First-principles data

At the optPBE-vdW level, Hf2Sb [Fmmm] shows a volume of 22 A^3/atom. At the AM05 level, Pb4Mg3Se2Te5 [R3m] (remark: doubtful: it includes the strain energy of another functional's geometry) shows a heat of formation of -0.5 eV per atom. At the PET-MAD-S 1.6 (machine-learned potential) level, Ca2MgAl3 [R-3m] shows an elastic constant C44 of 33.17 GPa, a Poisson's ratio νH in the Hill approximation of 0.201, a polycrystalline longitudinal elastic wave velocity vl of 6.326 km/s, a polycrystalline transverse sound velocity of 3.871 km/s and an elastic-constant Debye temperature TD of 448.5 K. At the GAM level, BeMg3TeS3 [R3m] shows an elastic-constant Debye temperature TD of 354.4 K. According to rVV10, SnBr2I2 [C2/c] (at 4.5 gigapascals) has a volume of 32 A^3/atom. According to r²SCAN, MgLu2GeO6 [R3] has a mass density of 8.136 g cm⁻³, a mean NN distance of 1.972 Å, an a-axis length of 5.329 Å, a cell parameter along the c axis of 13.52 Å and a mean Lu-site bond distance (CN = 6) of 2.254 Å. According to DD-r²SCANH, SrBr2 [P42/mnm] (on the lattice of CaBr2) has a computed direct band gap of 7.498 eV. At the HISS+SOC level, Pt2Cu2AsPS4 [Cm] (at 12 GPa) shows a computed direct band gap of 1.918 eV. At the PBEsol level, AlGe2Sb [I-42d] (at the lattice parameters of GaGe2Sb) shows a computed direct band gap of 0.338 eV. At the PBEsol level, Mg3Zn2O5 [R-3m] ((0001)-plane biaxial strain: -0.8%) shows an E(ε) − E(0) of 1.556 meV/atom and a mean biaxial stress (tension positive) of -3.017 GPa. According to r²SCAN+rVV10, Pb2Sn2SeTe3 [R-3m] has a heat of formation of -0.4 eV per atom. At the PBEsol level, CaYTiPt2 [I-4m2] (on the lattice of CaScTiPt2) shows a computed band-gap energy of 0.0 eV.